Formula  Symmetry  Method  Electron DOS effective mass [m_0]  CB effective density of states at room temperature [cm^-3]  Splitting between the lowest and second-lowest conduction bands [eV]  Hole eff. mass [m_0]  Valence band DOS mass [m_0]  Valence band effective density of states N_v at room temperature [cm^-3]
C10H16Br4Se  C2/c  r²SCAN+rVV10  14  1.3e+21  0.00  4.7  4.4  2.3e+20